First-principles data

## HfO2 (Pca21), Sc on Hf's site next to interstitial H, charge -1, spin 1/2, about C1 symmetry, nucleus: H with 1 O at 1.03 Å, 2 Hf at 2.32 to 2.57 Å and 1 Sc at 2.39 Å, part of the defect and with the most spin
r2SCAN on HSE06 geometries results
remark: this charge is never the stable one; the electron may be partly the host's own
¹H isotropic hyperfine coupling constant: 31.3 MHz
¹H dipolar hyperfine coupling T (A∥ = a_iso + 2T): 21.7 MHz
spin-up minus spin-down electron count in the atom's Voronoi cell: 0.249 electrons